First-principles data

r2SCAN-L run on ZrNb2Pt in Ama2 (remark: doubtful) finished: mixing energy relative to Nb3Pt and Zr3Pt in the Pm-3n structure = -11.03 meV per atom